Computed values

Crystal	Symmetry	Case	Functional	Remark	Energy of formation [eV]
ordered In0.5Ga0.25Al0.25O	No. 164	neutral native Al interstitial (Al_i), vs. pure elements, 32 atoms/cell	PBEsol	doubtful	0.98
MgZnO2	R-3m	neutral Li interstitial, 28-atom cell, from the pure elements	PBE+D3	doubtful: it includes the strain energy of another functional's geometry	2.05
HfTa2Nb2C5	Cm	neutral C vacancy (site 1 of 5), 30-atom cell, from the pure elements	revPBE	doubtful: it includes the strain energy of another functional's geometry	0.50
zinc-blende AlP	-	neutral vacancy on the P sublattice (V_P), P-rich environment, 32 atoms per supercell	PBE	-	4.42
gray tin (Sn)	-	neutral Cu interstitial (Cu_i), vs. pure elements, 32 atoms/cell	PBE	doubtful: it includes the strain energy of another functional's geometry	1.50
Ag6InSn	No. 123	neutral vacancy on the Ag sublattice (V_Ag) (site 1 of 2), vs. pure elements, 32 atoms/cell	PBEsol	-	0.60
ordered Ta0.75Nb0.25S2	No. 25	neutral vacancy on the Ta sublattice (V_Ta) (site 1 of 3), vs. pure elements, 24 atoms/cell	PBE+D3(BJ)	-	5.85
ZrSeTe	P3m1	neutral Zr vacancy, 27-atom cell, from the pure elements	LDA	-	5.15
Nb2S2SeTe	P3m1	neutral S vacancy (site 1 of 2), 24-atom cell, from the pure elements	MACE-MPA-0 (machine-learned potential)	doubtful: it includes the strain energy of another functional's geometry	2.61
trigonal Se	-	neutral Li interstitial (Li_i), vs. pure elements, 27 atoms/cell	PBE+D3(BJ)	doubtful: it includes the strain energy of another functional's geometry	-0.84
YScInN3	P3m1	neutral In vacancy, 24-atom cell, from the pure elements	PBEsol	-	5.20
ordered Zr0.4Ti0.6N	No. 166	neutral vacancy on the Zr sublattice (V_Zr), vs. pure elements, 40 atoms/cell	r2SCAN	doubtful: it includes the strain energy of another functional's geometry	2.37
MoSiC2	No. 186	neutral vacancy on the C sublattice (V_C) (next to 3 Mo and 1 Si), vs. pure elements, 32 atoms/cell	MACE-MPA-0 (machine-learned potential)	-	0.42
W2MoSi6	No. 69	neutral Si-on-W antisite defect (Si_W), vs. pure elements, 27 atoms/cell	LAK	doubtful: it includes the strain energy of another functional's geometry	5.36
ordered Ga0.25Al0.75P0.75As0.25	No. 25	neutral vacancy on the Al sublattice (V_Al) (site 3 of 3), vs. pure elements, 32 atoms/cell	PBE	doubtful: the cell, or its vacuum, may be too small for this result	4.19
ordered Zr0.25Ti0.75O2	No. 6	neutral vacancy on the O sublattice (V_O) (site 3 of 8), vs. pure elements, 24 atoms/cell	PBEsol	-	6.26
Ge11Si	No. 1	neutral Si-on-Ge antisite defect (Si_Ge) (site 3 of 11), Si-rich environment, 36 atoms per supercell	PBE	doubtful: it includes the strain energy of another functional's geometry	-0.01
In2Al2AsSb3	Pm	neutral Al vacancy (site 1 of 4), 32-atom cell, from the pure elements	PBEsol	doubtful: it includes the strain energy of another functional's geometry	1.82
C15 TiCo2	No. 227	neutral vacancy on the Ti sublattice (V_Ti), Co-rich environment, 24 atoms per supercell	SevenNet-l3i5 (machine-learned potential)	-	1.48
Ag3CuNi2Sn2	No. 38	neutral Ni-on-Cu antisite defect (Ni_Cu), vs. pure elements, 32 atoms/cell	r2SCAN	doubtful: it includes the strain energy of another functional's geometry	-0.12
SrCa6Pb	No. 123	neutral vacancy on the Pb sublattice (V_Pb), vs. pure elements, 32 atoms/cell	PBEsol	-	2.60
alpha′-Ag3In	Pm-3m	neutral Ag-on-In antisite, 32-atom cell, Ag-rich	r2SCAN	doubtful	-0.21
Li2MgPb	No. 225	neutral vacancy on the Pb sublattice (V_Pb), vs. pure elements, 32 atoms/cell	MACE-MPA-0 (machine-learned potential)	-	1.62
ordered Sn1.5Si1.5N4	No. 6	neutral Xe interstitial (Xe_i), vs. pure elements, 28 atoms/cell	PET-OMat-S (machine-learned potential)	-	3.90